First-principles data

Compound	Symmetry	System	Theory	Remark	Result
SrNi2F6	C2/m	-	BLYP	-	net magnetic moment μ 0.44 Bohr magnetons per atom
RbTlS	P3m1	(11-20) surface, 4.3 Å film	HISS	-	electron affinity 1.52 eV
(100) CaPdPtGe2 surface	P4/nmm	d_slab = 4.3 Å	DFT (LDA)	doubtful	near-Fermi-level density of states (DOS, window half-width ≈ 0.2 eV) 0.460 states/eV per atom
YbAgBi	P63mc	-	DFT-HSE06	doubtful: it includes the strain energy of another functional's geometry	heat of formation -0.63 eV atom⁻¹
cubic perovskite BaMoO3	Pm-3m	-	PBEsol+DMFT	-	largest local d moment surviving at long times in the paramagnet 0.493 Bohr magnetons; highest instantaneous on-site magnetic moment of the d electrons 1.792 Bohr magnetons
SnSi2Ge3	Cc	neutral Sn self-interstitial, 36-atom simulation cell, with respect to the elemental phases	vdW-DF2	doubtful: it includes the strain energy of another functional's geometry	ΔEf 5.64 eV
Y2ScGa6	P-31m	neutral Ga-on-Sc antisite, 54-atom cell, from the pure elements	DFT-r2SCAN	doubtful: it includes the strain energy of another functional's geometry	ΔEf 3.04 eV
PtCu5Zn6	Immm	-	DFT-PBEsol	-	lattice parameter a 3.810 angstrom; lattice parameter b 6.944 angstrom; c-axis lattice parameter 11.47 angstrom